Computed values

In substituting for Si (site 2 of 3) in Sn2Si3Ge5 in Cm (1 in 9) was studied in PBE (remark: doubtful), where its substitution energy equals 0.09 eV.
Within r2SCAN, cubic YTaMo4 in No. 216 (remark: doubtful: it includes the strain energy of another functional's geometry) is found to have an energy of formation of 0.10 eV/atom.
Within HSE06, B1 CdO(001) surface (film thickness 7.1 Å) is found to have a calculated band gap of 1.05 eV. Experiment gives bulk CdO (Fm-3m) an optical gap of 2.3 eV (direct).
Within r2SCAN+rVV10, ZrSnS4 in P2/m is found to have a calculated band gap of 0.25 eV.
Within HSE06@PBE, a sheet of 1T-HfSe2 in P-3m1 (2 layers) is found to have an ionization energy of 5.88 eV.
Within LDA, Ga3AlP3Sb in Pmm2 (remark: doubtful) is found to have a mean electron mass of 0.17 m_e.
Within r2SCAN, orthorhombic Sc2GaN3 in No. 36 is found to have a volume of 12.6 Å³/atom.
Re substituting for Mo in WMoS4 in P-6m2 (1 in 4) was studied in SevenNet-0+D3(BJ) (machine-learned potential), where its substitution energy equals 1.67 eV.
rhombohedral GeSb2Se2Te2(10-11) surface in No. 166 (film thickness 11.0 Å) was studied in LDA (remark: doubtful: it includes the strain energy of another functional's geometry), where its surface energy equals 0.41 J/m2.
orthorhombic Cs2Au2Br3Cl3(110) surface in No. 42 (film thickness 16.1 Å) was studied in LDA (remark: doubtful: the k-mesh, or the interpolation on it, may be too coarse), where its electron affinity equals 5.64 eV.
tetragonal TiSb2(101) surface in No. 140 (film thickness 8.7 Å) was studied in PET-OMAD-S (machine-learned potential), where its surface energy equals 0.99 J/m2.
Within PBE+D3(BJ), P_S in trigonal In2Ga2SSe3 in No. 156 (1 of 4 replaced) (remark: doubtful) is found to have a substitution energy of 1.38 eV.
trigonal ordered ZnS0.75Se0.25(11-20) surface in No. 156 (film thickness 5.7 Å) was studied in PBE+D3, where its ionization energy equals 6.09 eV.
Within r2SCAN, orthorhombic GaAlAsP in No. 24 is found to have a volume of 21.6 Å³/atom.
Within PBEsol, monoclinic Cs5AgSe2S in No. 8 is found to have a mean electron mass of 0.31 m_e.
monoclinic In4Ga2P3As3 in No. 8 was studied in r2SCAN (remark: doubtful: it includes the strain energy of another functional's geometry), where its energy of formation equals -0.39 eV/atom.
The (11-20) surface of HfNbAlC in P-3m1 (8.0 Å film) was studied in PBEsol, where its work function equals 3.44 eV.
Within PBE+SOC, B2 KI(110) surface (film thickness 12.3 Å) is found to have an electron affinity of 1.52 eV. As measured, KI (Fm-3m) has an electron affinity of 1.1 eV.
HfTa3Se5O3 in Pmm2 was studied in PBE (remark: doubtful: it includes the strain energy of another functional's geometry), where its energy of mixing from HfTa3O8 and HfTa3Se8 in the Pmmm structure equals 68.91 meV/atom.
Within MACE-MPA-0 (machine-learned potential), Ba2ZrTiO6 in Fm-3m (remark: doubtful: the cell and its end members may not have kept one structure) is found to have an energy of mixing from BaZrO3 and BaTiO3 in the Pm-3m structure of -2.160 meV/atom.
The (110) surface of Nb in Im-3m (4.6 Å film) was studied in PBEsol, where its surface energy equals 2.35 J/m2. Experimentally, Nb (Im-3m) has a mean surface energy of 2.1 J/m² (high temperature, printed temperature unit doubtful).
A 2D sheet of trigonal MoSTe in No. 164 (4 ML) was studied in LDA, where its cleavage energy equals 0.20 J/m2.
Within PBEsol, a (110) film of CoSi2 (about 8 Å thick, with W for the outermost Si) is found to have a net moment of 0.20 μB/atom.
Within rev-vdW-DF2, a 2D sheet of monoclinic Tl4O3 in No. 11 (number of layers: 1) (remark: doubtful) is found to have a hole mass (harmonic mean over directions) of 0.413 m_e.